DFT results

At the r2SCAN+rVV10 level, P-62m Pd2Si(10-10) on I41/a BaAu2O4(100) (remark: this method failed a lab check: work of separation) shows a work of interfacial separation of 3.24 J m-2.
According to r2SCAN+rVV10, Pnma SrV2O6(100) on P-3m1 Ge2Sb2Te5(0001) has a work of interfacial separation of 0.193 J m-2, a shortest interatomic distance across the interface of 2.90 Å and a potential step due to the interface dipole of 1.58 eV.
According to r2SCAN+rVV10 with HSE06 band edges, Rh(110) [Fm$\bar{3}$m] on InGaSb$_2$(100) [P$\bar{4}$m2] [zincblende (110)] (remark: this method failed a lab check: a barrier's change between two metals on one substrate) has an n-type Schottky barrier height of 0.0768 eV and a p-type Schottky barrier height of 0.0357 eV.
According to r2SCAN, TiSi$_2$ in contact with SiGe(100) has an interfacial energy of 1.57 J m-2.
At the r2SCAN+rVV10 level, P-3m1 HfS2(0001) on P41212 SiO2(101) shows a shortest interatomic distance across the interface of 1.93 Å and a potential step due to the interface dipole of -1.76 eV.
According to r2SCAN+rVV10, Pnma Ir2Si(010) on Pca21 HfO2(100) (remark: this method failed a lab check: work of separation) has a work of interfacial separation of 1.49 J m-2.
According to r2SCAN, HfN on Ge(111) has an interfacial energy of 1.69 J m-2.
At the r2SCAN+rVV10 level, KF(100) [Fm$\bar{3}$m]/Si(100) [Fd$\bar{3}$m] shows a work of interfacial separation of 0.520 J m-2, a shortest interatomic distance across the interface of 2.11 Å and a potential step due to the interface dipole of -4.28 eV.
At the a dielectric-dependent hybrid with spin–orbit coupling level, the Pb$_{0.5}$Ca$_{0.5}$HfO$_3$/KNbO$_3$ heterojunction on KNbO$_3$(001) shows a valence band discontinuity ΔE$_v$ (positive if higher in the first layer) of 0.957 eV, a calculated bandgap of the first layer of 4.34 eV and a calculated bandgap of the second layer of 2.89 eV.
According to r2SCAN+rVV10, Y$_2$C(0001) [R$\bar{3}$m]/MoSe$_2$(0001) [P6$_3$/mmc] (remark: this method failed a lab check: work of separation) has a work of interfacial separation of 1.46 J m-2.
At the r2SCAN+rVV10 level, Pt$_2$Te$_3$(0001) [R$\bar{3}$m]/Dy$_2$O$_3$(110) [Ia$\bar{3}$] shows a shortest interatomic distance across the interface of 2.94 Å and a potential step due to the interface dipole of 0.604 eV.
According to r2SCAN+rVV10, ScAs(100) [Fm$\bar{3}$m]/InP(100) [F$\bar{4}$3m] has a shortest interatomic distance across the interface of 2.84 Å.
At the HSE06 with spin–orbit coupling level, the Cd$_{0.5}$Zn$_{0.5}$Se/Zn$_{0.25}$Cd$_{0.3125}$Mg$_{0.4375}$S$_{0.75}$Se$_{0.25}$ heterojunction on InP(001) shows a conduction band discontinuity ΔE$_c$ (positive if higher in the second layer) of 0.457 eV, a valence band discontinuity ΔE$_v$ (positive if higher in the first layer) of 0.599 eV, a calculated bandgap of the first layer of 1.75 eV and a calculated bandgap of the second layer of 2.81 eV.
At the r2SCAN+rVV10 level, Pb(111) bonded to Ti-terminated 211 MAX-type Ti$_2$AlC(0001) shows a work of separation (WoS) of 2.76 J m-2, a W$_{ad}$ (capped at 2γ_metal) of 0.931 J m-2, a wetting angle of 0 deg and an equilibrium interfacial distance d$_0$ of 2.47 Å.
According to r2SCAN+rVV10, NiS in bilayer form has an out-of-plane interlayer stiffness of 110 GPa/nm, a tangential stiffness of 19.0 GPa/nm and an interlayer distance between facing atomic planes of 2.81 Å.
According to r2SCAN, Hf2TiN3 (I4/mmm) has a compression modulus of 276 GPa.